Compound & Symmetry & Case & Method & Remark & Quadrupole coupling eQVzz/h of ¹¹⁵In [MHz] & Field-gradient asymmetry η \\
\hline
bixbyite In$_2$O$_3$ & Ia$\bar{3}$ & Ag on the In site ($\mathrm{Ag_{In}}$), charge +1, spin 1/2, on the In site with 6 O at a mean 2.18 Å, about Ci symmetry, nucleus: In with 6 O at 2.12 to 2.26 Å, 3.37 Å from the atom with the most spin, mean of 2 alike & HSE06 & the sign means little, as η is near 1 & 90.7 & 0.97 \\